Task: estimate the r2SCAN+rVV10 result for the (100) face of orthorhombic MnNiF8 in Imm2 (remark: a learned potential puts a cut that couldn't be used 0.11 J/m² lower).
Answer: semilocal ionisation energy 9.96 eV and semilocal electron affinity 9.12 eV

Q: What does r2SCAN+rVV10 give for the (10-1) surface of TlInO2(OH)2 in P21/c (remark: about 1.0 eV less on a face of like energy)?
A: The semilocal ionisation energy is 7.07 eV and the semilocal electron affinity is 6.02 eV.